DFT results

formula; space group; system; functional; remark; bulk modulus B_0 [GPa]; lab value
Fe3TeO6; R-3; -; CHGNet 0.3.0 (machine-learned potential); "not the ground state; doubtful: it relaxed to a cell whose proportions differ from the given one's by over 8%"; 107; -
rubidium palladium carbide (Rb2PdC2); P-3m1; -; DFT-PBE; -; 31; -
GeSi2; I-4m2; -; DFT-PBE; -; 79; -
ordered Ga0.25Sc0.75N; Cmmm; -; PET-OMAD-S (machine-learned potential); -; 201; -
cadmium zinc selenide (CdZn2Se3); P3m1; -; PET-OMAD-S (machine-learned potential); -; 57; -
Cd4Zn2S3Se3; P3m1; -; Stillinger-Weber (force field); -; 65; -
ZnGa6SiN8; P-42m; -; GFN1-xTB (tight binding); -; 95; -
dhcp elemental magnesium; P63/mmc; P63/mmc before relaxation; EAM (force field); -; 37; Mg (hexagonal, P63/mmc): bulk modulus = 34.6 GPa (single crystal, from elastic constants)